Computed values

- triclinic InGa2TeSe2 [P1, no. 1], V_Te^{0} (next to 3 Ga), vs. pure elements, 36 atoms/cell: r2SCAN+D3(BJ) formation energy 2.35 eV
- AuGa2Se4 [P-42m], neutral Ga interstitial, 28-atom cell, from the pure elements: GGA-PBEsol formation energy -1.51 eV
- rhombohedral Sr4NiO6 [R-3c, no. 167], V_Ni^{0}, vs. pure elements, 44 atoms/cell: GGA-PBEsol formation energy 6.24 eV
- rhombohedral Pt4CuSe8 [R-3m, no. 166], Cu_Se^{0} (3-fold site), vs. pure elements, 26 atoms/cell: PET-OMat-S (machine-learned potential) formation energy 2.17 eV
- tetragonal ordered CdS0.5Se0.5 [I-42d, no. 122], Se_S^{0}, vs. pure elements, 40 atoms/cell: LDA formation energy 0.29 eV
- ScPt2Zn2Ga2 [R-3m], neutral Sc-on-Ga antisite, 28-atom cell, from the pure elements: GGA-PBEsol formation energy -0.82 eV
- tetragonal Sr2Mg5In3 [P-4m2, no. 115], In_Sr^{0}, vs. pure elements, 30 atoms/cell: HSE06 (remark: doubtful: it includes the strain energy of another functional's geometry) formation energy 1.50 eV
- orthorhombic V5Ru6Si [Cmmm, no. 65], v_V^{0} (next to 8 Ru), vs. pure elements, 36 atoms/cell: MACE-MPA-0 (machine-learned potential) formation energy 1.30 eV
- orthorhombic Ga5AlP3Sb3 [Pmm2, no. 25], V_P^{0} (site 3 of 3), vs. pure elements, 24 atoms/cell: r2SCAN+D4 (remark: doubtful: it includes the strain energy of another functional's geometry) formation energy 3.57 eV
- BaRuCoO5 [C2/c], neutral Ba vacancy, 32-atom cell, from the pure elements: GGA-PBEsol (remark: doubtful) formation energy 6.86 eV
- Y4SbAsSe2 [P2/m], neutral Y vacancy (next to 2 As, 1 Sb and 3 Se), 32-atom cell, from the pure elements: PET-MAD-S 1.6 (machine-learned potential) formation energy 2.19 eV
- rhombohedral ZrTa3C4 [R-3m, no. 166], V_Zr^{0}, vs. pure elements, 32 atoms/cell: r²SCAN formation energy 5.82 eV
- Pt3Pd3GeSi2 [P3], neutral Pd vacancy, 27-atom cell, from the pure elements: BEEF-vdW (remark: doubtful: it includes the strain energy of another functional's geometry) formation energy 1.00 eV
- InBi4Te7 [P-3m1], neutral Te-on-Bi antisite (site 1 of 2), 36-atom cell, from the pure elements: SevenNet-l3i5 (machine-learned potential) (remark: doubtful: it includes the strain energy of another functional's geometry) formation energy 0.87 eV
- monoclinic Ba6S5Te [C2/m, no. 12], H_i^{0}, vs. pure elements, 36 atoms/cell: HSE06 (remark: doubtful: it includes the strain energy of another functional's geometry) formation energy 1.72 eV
- orthorhombic Nb12MoAl3 [Pmmm, no. 47], V_Nb^{0} (site 1 of 5), vs. pure elements, 32 atoms/cell: PET-OMAD-S (machine-learned potential) formation energy 2.76 eV
- Hf4ZrSTe9, V_Hf^{0} (site 2 of 4) in a sheet, vs. pure elements, 30 atoms/cell: HSE06 (remark: doubtful: it includes the strain energy of another functional's geometry) formation energy 4.82 eV
- orthorhombic Mn6B2Si [Immm, no. 71], V_B^{0} (10-fold site), vs. pure elements, 36 atoms/cell: HSE06 (remark: doubtful: it includes the strain energy of another functional's geometry) formation energy -18.92 eV
- rhombohedral Hf2V3Rh [R-3m, no. 166], Rh_V^{0}, vs. pure elements, 24 atoms/cell: r2SCAN+SOC (remark: doubtful: it includes the strain energy of another functional's geometry) formation energy -1.06 eV
- Ca3Pt7Zn2 [C2/m], neutral Pt vacancy (7-fold site), 36-atom cell, from the pure elements: rev-vdW-DF2 (remark: doubtful: it includes the strain energy of another functional's geometry) formation energy 1.89 eV
- rhombohedral TiW2Mo4Al [R-3m, no. 166], W_Ti^{0}, vs. pure elements, 32 atoms/cell: MACE-MPA-0 (machine-learned potential) formation energy 0.30 eV
- orthorhombic Sr3Pd4Sb4 [Pmmm, no. 47], Sr_i^{0}, vs. pure elements, 33 atoms/cell: TM (remark: doubtful: it includes the strain energy of another functional's geometry) formation energy 0.85 eV
- monoclinic Sc6AsP2Sb3 [C2/m, no. 12], V_Sb^{0} (site 1 of 2), vs. pure elements, 36 atoms/cell: r²SCAN formation energy 2.64 eV
- trigonal Pt5S5Se3Te2 [P3m1, no. 156], V_Te^{0} (site 2 of 2), vs. pure elements, 45 atoms/cell: PET-MAD-S 1.6 (machine-learned potential) (remark: doubtful: it includes the strain energy of another functional's geometry) formation energy 1.51 eV
- tetragonal PtPd4Ni4 [I4/mmm, no. 139], V_Ni^{0}, vs. pure elements, 27 atoms/cell: HSE06 (remark: doubtful: it includes the strain energy of another functional's geometry) formation energy 0.68 eV
- HfIr2Zn [Fm-3m], neutral Zn vacancy, 32-atom cell, from the pure elements: HSE06 (remark: doubtful: it includes the strain energy of another functional's geometry) formation energy 2.84 eV
- tetragonal BaZnAl3 [I4mm, no. 107], V_Al^{0} (4-fold site), vs. pure elements, 45 atoms/cell: PET-MAD-S 1.6 (machine-learned potential) formation energy 1.43 eV
- monoclinic Ni2Al9 [P2_1/c, no. 14], V_Al^{0} (site 5 of 5), in the aluminum-rich limit, using a cell of 44 atoms: LDA (remark: doubtful: it includes the strain energy of another functional's geometry) formation energy 1.23 eV
- trigonal MgLa3Al2 [P-3m1, no. 164], V_La^{0} (next to 4 Al and 4 Mg), vs. pure elements, 48 atoms/cell: PBEsol+D3(BJ) (remark: doubtful: it includes the strain energy of another functional's geometry) formation energy 2.06 eV
- SrBe2PAs [I4mm], neutral Be vacancy, 25-atom cell, from the pure elements: PET-OMat-S+D3(BJ) (machine-learned potential) formation energy 1.61 eV
- rhombohedral BaPtPd2Ga4 [R-3m, no. 166], Pd_Ga^{0} (4-fold site), vs. pure elements, 32 atoms/cell: HSE06 (remark: doubtful: it includes the strain energy of another functional's geometry) formation energy 0.22 eV
- rhombohedral In7PAs4Sb2 [R3m, no. 160], V_As^{0} (site 3 of 4), vs. pure elements, 42 atoms/cell: r²SCAN (remark: doubtful) formation energy 2.51 eV